monoclinic La12Pt5Ru2 (C2/m, No. 12) was studied in r2SCAN meta-GGA, where its computed electronic band gap E_g with SOC included equals 0.00 eV. Within r2SCAN meta-GGA, tetragonal Hf5ScSi4 (P4/m, No. 83) is found to have an average Bader charge of Sc of 1.38 e, an average Bader charge of Hf of 1.12 e and an average Bader charge of Si of -1.74 e. orthorhombic Cl3La2N (Ibam, No. 72) was studied in r2SCAN meta-GGA, where its valence-band separation E_v1 − E_v2 equals 0.06 eV. orthorhombic AlLaPd4 (Cmmm, No. 65) was studied in r2SCAN meta-GGA, where its Fermi-level density of states equals 0.29 per eV per atom. Within r2SCAN meta-GGA, monoclinic Co3SnTe5 (P2/m, No. 10) is found to have a formation enthalpy of -0.15 eV per atom. Cu6As (R-3m) was studied in r2SCAN meta-GGA, where its real part of the dielectric function at 633 nm equals -3.8 and its ε_2 at 633 nm equals 21. orthorhombic Al4MgRu (Pmma, No. 51) was studied in r2SCAN meta-GGA, where its average Bader charge of Mg equals 1.55 e, its average Bader charge of Ru equals -4.35 e and its average Bader charge of Al equals 0.70 e. orthorhombic Ir2La3Si3 (Cmcm, No. 63) was studied in r2SCAN meta-GGA, where its cell volume per atom equals 22.4 Å³/atom. CdAl2I8 (C2/m) was studied in r2SCAN+rVV10 shifted to the HSE06 gap, where its RI at 589 nm (along b) equals 2.08, its refractive index for 589 nm light polarised at an angle of 19° to the a-axis equals 2.14 and its refractive index at 17° from [001] at a wavelength of 589 nm equals 2.16. tetragonal Bi2O2Sr5 (P4/mmm, No. 123) was studied in r2SCAN+rVV10, where its hole effective mass in the ab plane equals 0.23 m_0 and its m_h* along c equals 0.83 m_0. VMnFeRu (F-43m) was studied in r2SCAN meta-GGA, where its n(V 3d) per atom summed over filled states equals 3.9, its barycentre of the filled part of the V 3d band referenced to the Fermi energy equals -2.21 eV, its n(Mn 3d) per atom summed over filled states equals 5.6, its barycentre of the filled part of the Mn 3d band referenced to the Fermi energy equals -2.73 eV, its n(Fe 3d) per atom summed over filled states equals 6.8 and its barycentre of the filled part of the Fe 3d band referenced to the Fermi energy equals -2.28 eV. Within r2SCAN meta-GGA, Lu2Cr2C3 (C2/m) is found to have a Lu-5d N(E_F) per eV per Lu atom of 0.24, a Lu-4f N(E_F) per eV per Lu atom of 0.004, a Cr-3d N(E_F) per eV per Cr atom of 0.82 and a C-2p N(E_F) per eV per C atom of 0.082. tetragonal FePd14W (P4/mmm, No. 123) was studied in r2SCAN meta-GGA, where its product of resistivity and electron mean free path along the least favourable axis equals 13.4 ×10⁻¹⁶ Ω m² and its charge-current spin polarization P_j equals 1 %. Cs3RhF7 (P4/mbm) was studied in r2SCAN meta-GGA, where its computed minimum vertical gap between the valence and conduction bands equals 0.45 eV. Within r2SCAN meta-GGA, Sc4Pd2CuGa (R-3m) is found to have a Ga-site field-gradient asymmetry parameter of 0.00, a size of the Ga NMR quadrupolar coupling C_Q of 2.80 MHz and a highest-frequency Ga NQR line of 1.40 MHz. Within r2SCAN meta-GGA, Mg2Pd3Au2 (C2/m) is found to have a 44 component of the elastic stiffness tensor in Voigt notation of 60.1 GPa, a 55 component of the elastic stiffness tensor in Voigt notation of 37.7 GPa, a 66 component of the elastic stiffness tensor in Voigt notation of 60.0 GPa, a 15 component of the elastic stiffness tensor in Voigt notation of -19.5 GPa, a 25 component of the elastic stiffness tensor in Voigt notation of 0.3 GPa and a 35 component of the elastic stiffness tensor in Voigt notation of 12.9 GPa.